Ag2ZnSiS4 in Pc
functional: r²SCAN+rVV10
atomic volume: 20.5 Å^3/atom

Al2Pd2Sr in P4/nmm
functional: r²SCAN, for the best-conducting or the mean polarisation
remark: above a zero of ε1 at 4.73 eV that is too damped to count
Epl of the lowest plasmon mode (best-conducting or average polarization): 11.81 eV

Ta4Cu2O11 in C2/c, (10-1) slab
functional: r²SCAN+U
ionization potential: 5.85 eV

AlFe2NiTe2 in P63/mmc
functional: r2SCAN meta-GGA
shear modulus G: 19 GPa
Young's modulus: 48 GPa

Ti2HgO5 in P-1
functional: r²SCANh
atomic volume: 19.1 Å^3/atom

RuNaO3 in Pnma
functional: HSE06 hybrid DFT
calculated smallest direct band-gap energy Eg,dir: 1.42 eV

TiBeBO4 in Pnma
functional: r2SCAN meta-GGA
remark: the magnetic order is undecided
magnetization M: 0.14 μ_B/atom

Al3YO6 in C2/m, temperature: 300, grain: 20
functional: r2SCAN meta-GGA
phonon thermal conductivity κph in the direction where it is highest, from the Boltzmann equation with r2SCAN at 300 K: 16.78 W/m-K
Tr(κL)/3 of the isotopically pure material at 300 K (BTE, r2SCAN functional): 15.61 W/m-K
r2SCAN BTE 4ph share of heat-carrying phonon scattering at T = 300 K: 3.1 %
phonon mean-free-path at a normalised accumulated thermal conductivity of 0.5 at 300 K (Peierls–Boltzmann equation, r²SCAN): 18.5 nm
r2SCAN-BTE κl ∥ a at 300 K: 16.75 W/m-K
BTE-calculated b-direction phonon thermal conductivity κph at 300 K in r2SCAN: 16.07 W/m-K

CuPd2Li3H9 in P-3m1
functional: isotropic Eliashberg theory in PBEsol
isotropic Migdal–Eliashberg critical temperature: 9.1 K

Cu2BC4NI2 in C2
functional: r²SCAN+rVV10
crystal density: 4.47 g/cm3
energy above the convex hull of competing phases: 214 meV per atom
cohesive energy: 5.46 eV/atom

In3Li2NaSe3S3 in I212121
functional: r²SCAN+rVV10
crystal density: 3.88 g/cm3
energy above the convex hull of competing phases: 38 meV per atom
cohesive energy: 3.51 eV/atom

BeMgSiO4 in Pnma, (100) slab
functional: r2SCAN meta-GGA
ionization potential: 7.58 eV